Calculated properties

trigonal AlGa3P2Sb2 in P3m1, #156 / PBEsol / bulk modulus 63 GPa
orthorhombic Sn2CSi5 in Cmm2, #35 / PBEsol / bulk modulus 87 GPa
monoclinic HgMgTeSe in Cm, #8 / PBEsol / bulk modulus 43 GPa
orthorhombic Mn2Mg2SiGe in Imma, #74 / PBEsol (remark: not the ground state) / bulk modulus 96 GPa